DFT results

silicon, zinc-zinc pair (ZnSi–ZnSi), charge -1, spin 1/2, about C2h symmetry, nucleus: Si with 3 Si at 2.33 to 2.36 Å and 1 Zn at 2.38 Å, with the most spin, mean of 4 alike
functional: HSE06
remark: probably depends on the cell's size; the isotropic part lacks core polarization
isotropic hyperfine interaction with the ²⁹Si nucleus: -36.8 MHz
²⁹Si anisotropic hyperfine parameter b (with A∥ = a + 2b): -13.4 MHz

4H-silicon carbide [P6<sub>3</sub>mc, no. 186], silicon–carbon divacancy (VSi–VC), 4H polytype, charge +1, spin 3/2, on the hexagonal site of C and the hexagonal site of Si, about C3v symmetry, nucleus: Si with 4 C at 1.88 to 1.89 Å, 3.58 Å from the atom with the most spin, mean of 3 alike
functional: HSE06
remark: a state with opposed spins is lower; not HSE06's ground state; the isotropic part lacks core polarization
isotropic hyperfine interaction with the ²⁹Si nucleus: 0.72 MHz
²⁹Si anisotropic hyperfine parameter b (with A∥ = a + 2b): -0.11 MHz

β-silicon nitride, carbon dopant on a silicon site (CSi), charge -3, spin 1/2, about C1 symmetry, nucleus: Si with 4 N at 1.71 to 1.74 Å, 2.53 Å from the atom with the most spin
functional: r2SCAN on HSE06 geometries
remark: this charge is never the stable one; the isotropic part lacks core polarization
isotropic hyperfine interaction with the ²⁹Si nucleus: -62.9 MHz
²⁹Si anisotropic hyperfine parameter b (with A∥ = a + 2b): -3.71 MHz

α-quartz SiO2 [P3221], C on O's site, charge 0, spin 1, about C1 symmetry, nucleus: Si with 3 O at 1.61 to 1.62 Å and 1 C at 1.79 Å, 1.79 Å from the atom with the most spin, the higher in isotropic coupling's size of 2 such
functional: r2SCAN on HSE06 geometries
remark: the isotropic part lacks core polarization
isotropic hyperfine interaction with the ²⁹Si nucleus: 36.5 MHz
²⁹Si anisotropic hyperfine parameter b (with A∥ = a + 2b): 1.97 MHz